DFT results

Q: What does GGA-PBEsol give for V substituting for Hf in LaHf2Pd9 (P4/mmm) (1 in 4)?
A: The energy of substitution is 2.93 eV.

Task: estimate the MS-PBEl result for Mg-site Zr in ilmenite-type magnesium metasilicate (1 in 8).
Answer: energy of substitution 4.24 eV

Task: estimate the r²SCAN result for Nb substituting for Zr (13-fold site) in Zr6ZnN (P-1) (1 in 18).
Answer: energy of substitution 0.55 eV

Q: What does GGA-PBEsol give for Al-site Ge in Ca2PdAl3 (R-3m, no. 166) (1 in 12)?
A: The energy of substitution is -0.35 eV.

Q: What does r2SCAN+SOC give for Au-site Ga in AuAg2 (Fddd, no. 70) (1 in 8) (remark: doubtful: it includes the strain energy of another functional's geometry)?
A: The energy of substitution is 0.05 eV.

Task: estimate the GGA-PBEsol result for Sn-site In in Hf2SnS3Se3 (P3m1, no. 156) (1 in 4) (remark: doubtful: it includes the strain energy of another functional's geometry).
Answer: energy of substitution 0.34 eV

Q: What does GGA-PBEsol give for Cu-site Cd (next to 8 Au and 4 Zn) in Au4Cu3Zn (C2/m, no. 12) (1 in 12)?
A: The energy of substitution is 0.07 eV.

Task: estimate the SevenNet-0 (machine-learned potential) result for Te-site Sb (6-fold site) in BaCaMnTe3 (Cmcm, no. 63) (1 in 18) (remark: not the ground state).
Answer: energy of substitution 1.29 eV

Q: What does MS2 give for Al-site Mg (site 1 of 3) in Ga3Al3P5Sb (Cm, no. 8) (1 in 9) (remark: doubtful: it includes the strain energy of another functional's geometry)?
A: The energy of substitution is 0.69 eV.

Task: estimate the r2SCAN+SOC result for Cl-site Br (1-fold site) in K2NbCl6 (potassium hexachloroniobate(IV)) (P4/mnc, no. 128) (1 in 24).
Answer: energy of substitution 0.42 eV

Q: What does PET-OMAD-S (machine-learned potential) give for Ta-site Zr (12-fold site) in Ta7Cu6 (R-3m, no. 166) (1 in 28)?
A: The energy of substitution is 0.24 eV.

Q: What does r²SCAN give for Nb-site vanadium (site 1 of 4) in Nb6WIr (Amm2, no. 38) (1 in 24)?
A: The energy of substitution is 0.17 eV.

Q: What does AM05 give for Ag-site Pb in AgNi2AsO6 (R3, no. 146) (1 in 4) (remark: doubtful: it includes the strain energy of another functional's geometry)?
A: The energy of substitution is -1.19 eV.

Task: estimate the MACE-MPA-0 (machine-learned potential) result for Mo-site Sb in TiMo2TaS8 (P-6m2, no. 187) (1 in 6) (remark: doubtful: it includes the strain energy of another functional's geometry).
Answer: energy of substitution 4.85 eV

Task: estimate the r²SCAN result for Zn-site Cd in Ag2ZnI4 (silver tetraiodozincate) (Pmn2_1, no. 31) (1 in 4).
Answer: energy of substitution -0.04 eV

Task: estimate the PET-OMAD-S (machine-learned potential) result for Si-site Ge in NiSiP2 (P3m1, no. 156) (1 in 9).
Answer: energy of substitution 0.36 eV